Computed values

GGA-PBEsol run on Mo4W5 (space group P-3m1), +3% shear strain between [1-100] and [0001] finished: lowest zone-center optical phonon frequency (negative if imaginary) = 115.4 cm-1
MACE-MPA-0 (machine-learned potential) run on Co2Pt2NiAl (space group No. 99) finished: Voigt–Reuss–Hill shear modulus = 86.55 GPa, isotropic Young's modulus in the Voigt–Reuss–Hill (VRH) scheme = 226.1 GPa, elastic modulus C11 = 332.7 GPa, elastic modulus C12 = 101.8 GPa, elastic modulus C13 = 166.7 GPa, elastic modulus C33 = 223.3 GPa
r²SCAN run on MgTaCu2 (space group No. 47) finished: average volume per atom = 15 Å³/atom
GGA-PBEsol run on W2CSi (space group No. 26) finished: DOS within ~0.2 eV of EF = 0.406 states/eV per atom
r²SCAN run on KLaTi2O6 (space group No. 44) finished: electron band mass = 0.91 m0
SevenNet-0 (machine-learned potential) run on LiAg3Ge2O6 (space group No. 4) finished: average volume per atom = 14 Å³/atom
GGA-PBEsol run on calcium zirconium hexafluoride (space group No. 12) finished: theoretical minimum direct band gap = 7.010 eV
r²SCAN run on Ru2Co2Ni (space group No. 10), biaxial ε∥ = -3%, (001) plane finished: net magnetization = 0.9 Bohr magnetons per atom
GGA-PBEsol run on Li4CuSi (space group No. 123), cell parameters taken from Au4CuSi finished: theoretical VBM–CBM gap = 0.0 eV
r²SCAN run on Hf2Ti2C3 (space group I4/mmm) finished: DOS within ~0.2 eV of EF = 0.444 states/eV per atom
r²SCAN run on Al2GeTe (space group I-42d), +0.75% shear strain between [100] and [001] finished: static relative permittivity = 12
GGA-PBEsol run on K2NaSc3Se6 (space group No. 8) finished: transverse sound velocity vt of the polycrystalline aggregate = 2.505 km s⁻¹, θD from elastic constants = 284.9 K